| Formula | Symmetry | Theory | Remark | ΔE_f [eV/atom] |
|---|---|---|---|---|
| Ta-Mo-W-Ir compound Ta6MoW4Ir | Imm2, #44 | r2SCAN+rVV10 | doubtful: it includes the strain energy of another functional's geometry | -0.25 |
| C4H5NO4S | P-1, #2 | MACE-MPA-0+D3(BJ) (machine-learned potential) | - | -0.67 |
| Th-Pb compound ThPb | P4/mmm, #123 | PBEsol+SOC | - | -0.36 |
| S3Se4SnZn6 | Cm, #8 | DFT (r2SCAN) | doubtful: it includes the strain energy of another functional's geometry | -0.65 |
| BrHIY | P-3m1, #164 | DFT (r2SCAN) | doubtful: it includes the strain energy of another functional's geometry | -1.68 |
| ordered Pb3Si0.5Ge0.5O | P4/mmm, #123 | BEEF-vdW | - | -0.14 |
| OS3Sb3 | P6_3/m, #176 | DFT (PBEsol) | - | -0.44 |
| ordered Au2Zn0.5Cd0.5O4 | F-43m, #216 | SevenNet-l3i5 (machine-learned potential) | - | -0.11 |